* Mg₁₉Al₂V₆O₂₈ (magnesium aluminum vanadium oxide) in R3: r2SCAN+U shear modulus μ 115 GPa, elastic modulus 281 GPa
* GaAl₃O₆ (gallium aluminum oxide) in P1̄: r2SCAN+rVV10 shear modulus μ 104 GPa, elastic modulus 267 GPa
* intermetallic MgAu in P4₂/mmc: r2SCAN meta-GGA shear modulus μ 36 GPa, elastic modulus 95 GPa
* AgZn₂InSe₄ (silver zinc indium selenide) in P3̄m1: r2SCAN+rVV10 shear modulus μ 18 GPa, elastic modulus 49 GPa
* Ni5Si in Cmmm: r2SCAN meta-GGA shear modulus μ 99 GPa, elastic modulus 259 GPa
* TcSi (technetium silicide) in P2₁3: r2SCAN meta-GGA shear modulus μ 108 GPa, elastic modulus 282 GPa
* Ti₇Mn₈AlH₂ (titanium manganese aluminum hydride) in P4/mmm: r2SCAN meta-GGA shear modulus μ 52 GPa, elastic modulus 122 GPa
* NaMn₂FeO₄ (sodium manganese iron oxide) in Pmn2₁: r2SCAN+U shear modulus μ 29 GPa, elastic modulus 79 GPa
* NiGaS2 in I212121: r2SCAN+rVV10 shear modulus μ 36 GPa, elastic modulus 95 GPa
* Au3F8 in P21/c: r2SCAN+rVV10 shear modulus μ 13 GPa, elastic modulus 34 GPa
* FeGaO3 in Cm: r2SCAN+U shear modulus μ 71 GPa, elastic modulus 186 GPa
* LiGdCl₂ (lithium gadolinium chloride) in P6₃/mmc: r2SCAN meta-GGA shear modulus μ 31 GPa, elastic modulus 75 GPa
* Z-phase CrTaN in P4/nmm: GGA-PBEsol shear modulus μ 187 GPa, elastic modulus 471 GPa
* BiReO4 in Cmcm: r2SCAN meta-GGA shear modulus μ 70 GPa, elastic modulus 181 GPa
* SrCdHf₂O₆ (strontium cadmium hafnium oxide) in Pmc2₁: r2SCAN meta-GGA shear modulus μ 84 GPa, elastic modulus 217 GPa
* W₃Nb₃CaNaO₁₈ in P3̄m1: r2SCAN meta-GGA shear modulus μ 87.8 GPa, elastic modulus 190 GPa
* AgNiF₃ (silver nickel fluoride) in Pnma: r2SCAN+U shear modulus μ 26 GPa, elastic modulus 73 GPa
* ZnAl2Se4 in Imma: r2SCAN meta-GGA shear modulus μ 38 GPa, elastic modulus 95 GPa
* Sc₃WO₆ (scandium tungsten oxide) in R32: r2SCAN+U shear modulus μ 75 GPa, elastic modulus 199 GPa
* C14 Fe₂Sc: r2SCAN meta-GGA shear modulus μ 54 GPa, elastic modulus 139 GPa
* Ti7B12 in Immm: r2SCAN meta-GGA shear modulus μ 253 GPa, elastic modulus 567 GPa
* FeCo5In2N2 in I4/mmm: r2SCAN meta-GGA shear modulus μ 101 GPa, elastic modulus 260 GPa
* PbSnS₂ (lead tin sulfide) in R3̄m: r2SCAN+rVV10 shear modulus μ 34 GPa, elastic modulus 85 GPa
* KTi₂BiTe (potassium titanium bismuth telluride) in I4mm: r2SCAN meta-GGA shear modulus μ 13 GPa, elastic modulus 34 GPa